Computed values

a-SiO2 (4.1 OH/nm²), bis(cyclopentadienyl)dimethylhafnium adsorbed on a full inhibitor layer of acetic acid (bound by AcOH + OH* → C2H3O2* + H2O; 3.4 per nm²), less one molecule per cell,, 1.45 nm² periodic slab model / optB88-vdW//r2SCAN+rVV10 (remark: not checked against measurements; one patch of a glass that a learned potential made; the slab has a lower form) / molecular ΔE_ads (negative for binding): -1.02 eV